Calculated properties

tetragonal Ba12 Mg1 Sr3 [P4/mmm] by r2SCAN meta-GGA -> N_5d(EF) of Ba in states/(eV·Ba atom) 0.96, N_4d(EF) of Sr in states/(eV·Sr atom) 0.62
cubic Cd3 Mn1 S4 [P-43m] by r2SCAN+rVV10 -> net spin moment 0.0 μB/atom